Simulation summary

[PBE] SnSe [P213]: calculated band gap = 0.77 eV; vs experimental value: SnSe (Pnma): band gap = 0.9 eV (approximate)
[r2SCAN+rVV10] HoScO2Br2 [P2/c]: density = 5.18 g/cm³, energy above competing phases = 24 meV/atom
[r2SCANh] Li4TiO4 [I222]: net magnetic moment = 0.00 μB/atom
[DD-r2SCANH with spin-orbit coupling] scheelite-type AgTcO4 [I41/a]: calculated band gap = 3.15 eV